[DD-RSH-CAM] zincblende BP, Mo_i: nearest-neighbour distance d_NN of Mo (neighbour: B), charge +2 = 2.05 Å, nearest-neighbour distance d_NN of Mo (neighbour: B), charge +1 = 2.02 Å, nearest-neighbour distance d_NN of Mo (neighbour: B), charge 0 = 2.06 Å